DFT results

symmetric Σ7 (321)[-111] tilt grain boundary in RuAl (CsCl structure) decorated with Si on Al sites, with 1.0 solute atoms per square nanometre
functional: r2SCAN
remark: not checked against measurements
minimum E_seg with respect to an equivalent bulk RuAl site (negative if bound): -0.24 eV